Within LDA, tetragonal Co₂B [I4/mcm] (+2.4% isotropic strain within the (001) plane) is found to have an E(ε) − E(0) of 15.32 meV atom⁻¹ and an avg. in-plane stress (+ = tension) of 11.44 GPa.
cubic MnCo₂In [Fm3̄m] was studied in PBEsol, where its lowest Γ-point phonon frequency excluding acoustic modes (imaginary reported as negative) equals 203.8 cm-1.
Within PBEsol, tetragonal YB₂C₂ [P4/mbm] is found to have a formation energy from the elements of -0.50 eV per atom.
Within r2SCAN+rVV10, trigonal GeC [P3m1] (-2% isotropic strain within the (0001) plane) is found to have a mean atomic volume of 12.2 Å³ per atom.
Within r2SCAN, Heusler MnCo₂Sn (+1.5% isotropic strain within the (111) plane) is found to have a net magnetic moment μ of 1.32 Bohr magnetons per atom. Experimentally, unstrained MnCo2Sn (Fm-3m) has a saturation moment per atom of 1.24 μB (low temperature compared to Tc, SQUID magnetometry).
Within WC, Mg4La2PtAg [Amm2] is found to have a density of states N(E) averaged over approximately E_F ± 0.2 eV of 0.589 states/eV per atom.
monoclinic Ca₄H₆BrCl [C2/m] was studied in MS0, where its harmonic average of the effective mass of holes over crystal directions equals 0.309 mₑ.
Fe5Pb2Ge [I4/mmm] was studied in SevenNet-0 (machine-learned potential), where its Voigt–Reuss–Hill shear modulus equals 25.29 GPa, its modulus of elasticity (Hill average) equals 70.75 GPa, its C11 equals 137.7 GPa, its C12 equals 96.23 GPa, its C13 equals 113.7 GPa and its C33 equals 125.9 GPa.